{"compound": "NiO3Te", "space_group": "#62", "system": "gap: HSE06, wavelength: 241, period: 100, width: 30, height: 150", "method": "Meep, on r²SCAN+U with the gap of HSE06", "wire-grid extinction ratio at 241 nm [dB]": 13.3, "wire-grid transmittance at 241 nm [%]": 54}